When Ba4FeRuO8 (Cmmm) (at 300 K) is calculated with r²SCAN+U, the median free path (heat carriers) is 49 nm, the median speed (heat carriers) is 2.6 km/s and the median lifetime (heat carriers) is 15 ps.
We ran r²SCAN on Pb₄TiO₆ (Cc, #9) and found that its elastic constant (C11) is 56.2 GPa, its elastic constant (C12) is 11.8 GPa, its elastic constant (C13) is 32.3 GPa, its elastic constant (C22) is 51.0 GPa, its elastic constant (C23) is 19.2 GPa and its elastic constant (C33) is 70.5 GPa.
When electrons in half-Heusler LiZnAs (F-43m) is calculated with HSE06 + SOC, the Seebeck coefficient at 300 K (doping 1e+18 per cm³) is -377 μV/K, the Seebeck coefficient at 300 K (doping 1e+19 per cm³) is -218 μV/K and the Seebeck coefficient at 300 K (doping 1e+20 per cm³) is -87 μV/K.
When CoNiSi4 (R-3m) is calculated with r²SCAN, the plasma energy (a) is 5.8 eV and the plasma energy (c) is 5.8 eV.
When t-sodium thiophosphate is calculated with r²SCAN, the vibrational free energy (50 K) is 40 meV/atom, the vibrational free energy (100 K) is 36 meV/atom, the vibrational free energy (200 K) is 18 meV/atom, the vibrational free energy (298 K) is -9 meV/atom, the vibrational free energy (600 K) is -134 meV/atom and the vibrational free energy (1000 K) is -358 meV/atom.
We ran r²SCAN on h-tungsten trioxide (P6/mmm, #191) and found that its mean electronic permittivity is 6.72. Experimentally, WO3 (P21/c) has an electronic permittivity of 5 (300 K).
We ran HSE on O 1s core-level photoemission in ordered Mg₀.₅Zn₀.₅O (Pmc2₁, #26) and found that its binding energy from the valence band top is 526.74 eV.
When TbBS₃ (Pna2₁, #33) is calculated with r²SCAN, the elastic constant (C44) is 42.9 GPa, the elastic constant (C55) is 41.6 GPa and the elastic constant (C66) is 38.0 GPa.
We ran HSE06 + SOC on free carriers (electrons) in ScIrF₆ (R3̄, #148) and found that its Seebeck coefficient at 900 K (doping 1e+18 per cm³) is -823 μV/K, its Seebeck coefficient at 900 K (doping 1e+19 per cm³) is -624 μV/K, its Seebeck coefficient at 900 K (doping 1e+20 per cm³) is -426 μV/K and its Seebeck coefficient at 900 K (doping 1e+21 per cm³) is -227 μV/K.
When Cu₂CdSnSeS₃ (Cm, #8) (temp. 300 K) is calculated with r²SCAN, the lattice thermal conductivity within one 100 nm grain (a) is 2.6 W/(m K), the lattice thermal conductivity within one 100 nm grain (b) is 2.4 W/(m K) and the lattice thermal conductivity within one 100 nm grain (c) is 2.1 W/(m K).
When La₂CrSbO₇ (Imma, #74) is calculated with r²SCAN+U (remark: without LO-TO splitting), the top optical phonon is 718 cm⁻¹.
When free carriers (electrons) in KBiO₂ (C2/c, #15) is calculated with r²SCAN + SOC, the Seebeck coefficient at 600 K (doping 1e+18 per cm³) is -543 μV/K, the Seebeck coefficient at 600 K (doping 1e+19 per cm³) is -346 μV/K, the Seebeck coefficient at 600 K (doping 1e+20 per cm³) is -161 μV/K and the Seebeck coefficient at 600 K (doping 1e+21 per cm³) is -45 μV/K.
We ran r²SCAN on Ba2BiTaO6 (C2/m) and found that its highest polar longitudinal frequency is 642 cm-1.
We ran HSE on MgCd₃Te₄ (P4̄3m, #215) and found that its electronic permittivity is 6.43, its refractive index is 2.54, its birefringence is 0.000, its reflectance below the gap is 0.189 and its electronic polarisability is 42.2 Å³ per formula unit.
We ran HSE06 + SOC on free carriers (electrons) in BaCa₂Si₃O₉ (P1̄, #2) and found that its Seebeck coefficient at 900 K (doping 1e+18 per cm³) is -532 μV/K, its Seebeck coefficient at 900 K (doping 1e+19 per cm³) is -336 μV/K and its Seebeck coefficient at 900 K (doping 1e+20 per cm³) is -154 μV/K.
We ran r²SCAN on arsenopyrite-type FeAsSe and found that its rms displacement along one axis at 298 K (Fe) is 0.054 Å, its rms displacement along one axis at 298 K (As) is 0.061 Å and its rms displacement along one axis at 298 K (Se) is 0.057 Å.
When p-type carriers in ordered In₀.₅Al₀.₅S (C2/c, #15) is calculated with r²SCAN + SOC (remark: The undoped crystal's own electrons and holes change the coefficient by 10 μV/K or more up to 10¹⁸ per cm³ at 600 K and up to 10¹⁹ at 900 K, and the second set's often at heavier doping and lower temperature too. Those values hang on the gap, and on giving electrons and holes the same relaxation time. r2SCAN usually makes a gap too narrow. HSE06 gives these bands a gap of 0.92 eV), the highest power factor over relaxation time (300 K) is 29 ×10¹⁰ W/(m K² s), the highest power factor over relaxation time (600 K) is 60 ×10¹⁰ W/(m K² s) and the highest power factor over relaxation time (900 K) is 80 ×10¹⁰ W/(m K² s).
We ran HSE06 + SOC on free carriers (electrons) in CaTe₂F₁₀ (C2/c, #15) and found that its Seebeck coefficient at 900 K (doping 1e+18 per cm³) is -754 μV/K, its Seebeck coefficient at 900 K (doping 1e+19 per cm³) is -556 μV/K, its Seebeck coefficient at 900 K (doping 1e+20 per cm³) is -358 μV/K and its Seebeck coefficient at 900 K (doping 1e+21 per cm³) is -164 μV/K.
When cobalt metaborate (C2/c, #15) (temp. 600 K) is calculated with r²SCAN+U, the lattice thermal conductivity (a) is 5.9 W/(m K), the lattice thermal conductivity (b) is 7.3 W/(m K) and the lattice thermal conductivity (c) is 11 W/(m K).
When columbite copper niobate is calculated with r²SCAN, the compliances at 0 K (S11) is 6.70 1/TPa, the compliances at 0 K (S22) is 4.97 1/TPa, the compliances at 0 K (S33) is 6.28 1/TPa, the compliances at 0 K (S12) is -2.33 1/TPa, the compliances at 0 K (S13) is -1.60 1/TPa and the compliances at 0 K (S23) is -1.07 1/TPa.
We ran r²SCAN on MgZn3F8 (Cm) (remark: without LO-TO splitting) and found that its top optical phonon is 594 cm⁻¹.
We ran PBEsol on HSE06 bands on free carriers (electrons) in AgCd₂InS₄ (I4̄2m, #121) and found that its drift mobility at 300 K (a) is 530 cm²/(V s) and its drift mobility at 300 K (c) is 540 cm²/(V s).
When SrMgFe(PO₄)₂ (P1̄, #2) is calculated with r²SCAN+U and HSE06, the strongest infrared line is 1062 cm-1, the strongest infrared line's intensity is 907 km/mol, the total infrared intensity is 8131 km/mol and the highest polar longitudinal frequency is 1170 cm-1.
We ran r²SCAN on BZBP (Pmn2₁, #31) and found that its largest shear thickness coupling k2 is 3.3 %, its largest clamped film e31f is 0.39 C/m² and its largest harvesting figure is 2.0 GPa.